DFT results

We ran ωB97M-V//r2SCAN+rVV10 on α-cristobalite SiO₂(101) with 4.9 OCH₃ per nm² and adsorbed OH (coverage 0.61 per nm², reacted: OH2 (with H from the surface, unbound)) (remark: not checked against measurements; other products may be lower) and found that its reactive adsorption energy from the gas (negative if exothermic) is -1.23 eV.